{"formula": "CsTb5S8", "sg": "C2/m", "xc": "derived from HSE06, and from the study of doping limits (r²SCAN+rVV10, against HSE06's band edges)", "doping-limit window width [eV]": 3.04}
{"formula": "GeSeS", "sg": "P2₁/c", "xc": "r²SCAN+rVV10", "ρ [g/cm³]": 3.95, "formation energy with respect to competing phases [meV/atom]": 7, "energy of cohesion [eV/atom]": 3.62, "measured": "GeSeS (α): density = 4 g/cm³"}